We ran r²SCAN+rVV10 on K on As's site in alpha-As2Te3 (space group C2/m) (on the 4i site with 3 Te neighbours at a mean 2.67 Å) and found that its Bader charge of the K atom (defect charge 0) is 0.76 e and its Bader charge of the K atom (defect charge -2) is 0.73 e.
We ran DFT-r2SCAN on a K interstitial defect (Kᵢ) in wurtzite InN (space group P6₃mc) and found that its Bader charge of the K atom (defect charge +1) is 0.61 e.
When K substituting for Al (KAl) in Al₇BN₈ (space group Cm) (ordered alloy, Wyckoff position 4b, coordinated by 4 N at an average distance of 1.90 Å) is calculated with DFT-r2SCAN (remark: this charge state isn't settled), the Bader charge of the K atom (defect charge +4) is 0.76 e, the Bader charge of the K atom (defect charge +3) is 0.75 e and the Bader charge of the K atom (defect charge -2) is 0.69 e.
We ran DFT-r2SCAN on K substituting for Dy (KDy) in Dy₂O₃ (space group Ia3̄) (lattice site of multiplicity 8 and Wyckoff letter a, bonded to 6 O, bond lengths averaging 2.28 Å) and found that its Bader charge of the K atom (defect charge -2) is 0.79 e.